HfRu, (110) film, about 11 Å thick, with Nb for the outermost Hf by PBEsol -> DOS within ~0.2 eV of E_F 0.573 states/eV per atom